Aluminum-on-iridium-site plus iridium monovacancy pair in Al3Ir (No. 194) was studied in r²SCAN (remark: not checked against measurements; its lowest form is Al vacancy plus 2 × Al on Ir's site; a lower path may exist; may depend on the cell's size; may not be converged with the cell's size; the crystal distorts easily, so it may depend on the cell), where its migration volume in the basal plane equals -5.7 Å3 and its magnitude of the imaginary frequency at the saddle point for basal-plane migration equals 1.6 THz.
The W self-interstitial (W(i)) in W5Si3 (No. 140) was studied in r²SCAN (remark: not checked against measurements; its lowest form is W on Si's site plus Si interstitial; a lower path may exist; the path runs obliquely to this direction), where its migration volume in the basal plane equals 0.7 Å3, its Vineyard prefactor of the jump rate, basal-plane hop equals 32 THz and its magnitude of the imaginary frequency at the saddle point for basal-plane migration equals 1.8 THz.